Calculated properties

PtPdTiZrSi₂ (I2₁2₁2₁, No. 24) / r2SCAN+D3(BJ) / formation energy from the elements: -0.9 eV per atom
Hf4PdHg (P4/mmm) / r2SCAN / crystallographic density D_x: 13.85 g cm⁻³ / ⟨d_NN⟩: 2.969 Å / lattice constant a: 3.259 Å / average first-shell bond length around the Hf site: 3.170 Å